Simulation summary

formula & case & functional & remark & result \\
\hline
reaction Ru(PhEt)(chd)* + O* → Ru(chd)* + cyclo[C(CH2CH3)CH(O)CHCHCHCH]* on Ru(10-15) & PhEt: ethylbenzene, chd: 1,3-cyclohexadiene & harmonic transition-state theory on optB88-vdW//rev-vdW-DF2 & the same calculation in rev-vdW-DF2 missed its lab check on barriers; a bond is so stretched that an adsorbate may be little more than its pieces; the saddle is only one stage's, and another may be higher; the barrier may be far too high, as the path may not begin at the reactant's lowest pose; the path may not begin at the reactant's pose; DFT didn't follow the whole path & 200 °C forward rate constant per site at unit coverages, log10(k/s⁻¹) -13.9; 300 °C forward rate constant per site at unit coverages, log10(k/s⁻¹) -9.2; 400 °C forward rate constant per site at unit coverages, log10(k/s⁻¹) -5.9 \\
dissociation step H$_{2}$(a) → 2 H(a) over Mo(110) with a Cp ligand density of 2.3 nm⁻² & simulation cell of 1.75 nm² in the surface plane & harmonic transition-state theory on optB88-vdW//rev-vdW-DF2 & the same calculation in rev-vdW-DF2 missed its lab check on clean surfaces' barriers; an adsorbed state may be short-lived & log10 k$_{fwd}$ (s⁻¹) at 200 °C 13.0; log10 k$_{fwd}$ (s⁻¹) at 300 °C 13.1; log10 k$_{fwd}$ (s⁻¹) at 400 °C 13.1 \\